First-principles data

Compound & Symmetry & System & Theory & Remark & Result \\
\hline
(010)-oriented As1 B4 P2 Sb1 surface & No. 8 & 8.4 Å film & LDA & - & electron affinity 4.9 eV \\
(110)-oriented Al5 Co4 V1 surface & No. 123 & 7.9 Å film & LDA & - & work function 4.9 eV \\
Al1 Cu5 P1 & No. 123 & neutral hydrogen at an interstitial site, 28-atom cell, from the pure elements & OFR2 & doubtful: it includes the strain energy of another functional's geometry & formation energy 0.4 eV \\
TaPdCu4 & F-43m & neutral Cu vacancy, 24-atom cell & PBEsol & - & density of states within about 0.4 eV of the Fermi level 0.445 states/eV per atom \\
Rh2Pt3 & I4/mmm & - & PBEsol & - & elastic constant C33 404.9 GPa; elastic constant C44 134.8 GPa; Poisson's ratio (Hill average) 0.326; longitudinal speed of sound in a polycrystal 4.940 km/s; transverse speed of sound in a polycrystal 2.509 km/s; elastic Debye temperature 344.0 K \\
CaWO4 & I41/a & (101) surface, 14.2 Å film & HSE06 & - & calculated band gap 5.7 eV \\
(110)-oriented Cl6 Fe1 Fr2 Na1 surface & No. 225 & 7.3 Å film & HSE06 & - & magnetic moment 0.5 μB per atom \\
A15 Mo3Al & Pm-3n & Ru substituting for Mo, 1 in 24 & PBEsol & - & density of states within about 0.4 eV of the Fermi level 0.479 states/eV per atom \\
Ca1 O3 Zr1 & - & (010)-oriented film, about 10 Å thick (on the ordered crystal's own axes), with Mg for the outermost Ca & PBEsol & - & electron affinity 2.3 eV \\
(100)-oriented Au1 Na1 O2 surface & No. 63 & 3.6 Å film & HISS & - & calculated band gap 4.3 eV \\
Yb3Cu4Si4 & C2/m & Bi substituting for Si (6-fold site), 1 in 12 & r2SCAN & doubtful: two programs disagree under PBEsol & substitution energy 0.4 eV \\
Cd3HgS4 & Pmn21 & (110) surface, 10.8 Å film & HSE06 & - & surface energy 0.3 J/m² \\
GaAlB2P4 & Cm & - & HSE06 & - & electron effective mass 0.36 electron masses \\
BaSrCuSi2O7 & P21 & - & r²SCAN0 & - & volume 14 Å³ per atom \\
Pt1 Ta3 & No. 223 & - & MACE-MPA-0 (machine-learned potential) & - & volume 17 Å³ per atom \\
Al5As3Sb2 & Cm & - & MS0 & - & calculated smallest direct gap 1.680 eV \\
(110)-oriented Ru1 Sc2 Sn1 surface & No. 123 & 4.5 Å film & MACE-MPA-0 (machine-learned potential) & - & surface energy 1.2 J/m² \\
(10$\bar{1}$1)-oriented Ta1 Ti2 surface & No. 191 & 11.3 Å film & r2SCAN & doubtful: the cells may differ in a second way, such as a distortion that only some of them made, so their differences needn't come from the stated change & surface energy 2.3 J/m² \\
(100)-oriented Pt1 Rh1 Ti1 Zn1 surface & No. 119 & 8.0 Å film & r²SCAN+SOC & - & work function 4.6 eV \\
Ge2 Hf1 O8 Ti1 & No. 44 & neutral titanium on the germanium site (site 2 of 2), 24-atom cell & PBEsol & - & calculated widest gap near the Fermi level 1.785 eV; calculated gap between filled and empty levels 1.785 eV \\
Au1 Pd14 Zr1 & No. 123 & neutral zirconium on the palladium site (site 5 of 5), 32-atom cell, from the pure elements & r2SCAN & - & formation energy -3.0 eV \\
(010)-oriented Cd2 Cu1 Ga1 S4 surface & No. 8 & 7.8 Å film & LDA & - & electron affinity 4.3 eV \\
TiW2Mn & P4/nmm & - & HSE06 & - & density of states within about 0.4 eV of the Fermi level 0.435 states/eV per atom \\
Ni2 Y1 Zn4 & No. 139 & - & HISS & - & density of states within about 0.2 eV of the Fermi level 0.352 states/eV per atom \\
La2Ga2Sn & P4/mbm & neutral Sn vacancy, 30-atom cell & BEEF-vdW & - & density of states within about 0.4 eV of the Fermi level 0.755 states/eV per atom \\
BaSrBiF2 & I4mm & - & LDA & doubtful: it includes the strain energy of another functional's geometry & formation energy -2.8 eV per atom \\
Nb3MoRu2 & P4/mmm & - & PET-OMat-S (machine-learned potential) & - & lowest optical phonon at the zone centre (negative if imaginary) 86.04 cm⁻¹ \\
Hf2TiSe4Te2 & C2/m & La substituting for Hf, 1 in 6 & rev-vdW-DF2 & doubtful: it includes the strain energy of another functional's geometry & substitution energy 0.2 eV \\
La1 Mg2 Pt2 & No. 139 & cobalt incorporated on the platinum sublattice, 1 in 10 & LDA & - & density of states within about 0.4 eV of the Fermi level 0.528 states/eV per atom \\
Al1 O8 Sc1 Ta2 & No. 1 & - & r2SCAN & - & density 7.439 g/cm³; mean distance to the nearest neighbour 1.932 Å; lattice constant a 4.925 Å; lattice constant b 4.979 Å; lattice constant c 5.176 Å; mean distance from Sc to its 7 nearest neighbours 2.167 Å \\
Ir9 Pt1 W2 & No. 123 & neutral iridium monovacancy (site 3 of 4), 48-atom cell & r2SCAN & - & density of states within about 0.4 eV of the Fermi level 0.662 states/eV per atom \\
FrLiHgS2 & I-4m2 & In substituting for Hg, 20% In & HSE06 & doubtful: the k-mesh, or the interpolation on it, may be too coarse & calculated widest gap near the Fermi level 1.950 eV \\